grain boundary diffusion of Fe along the Σ5 (310)[001] symmetric tilt grain boundary in fcc Cu / PBEsol (remark: the same calculation in r2SCAN missed its lab check) / E_seg relative to the most stable bulk Cu site (negative = bound) -0.11 eV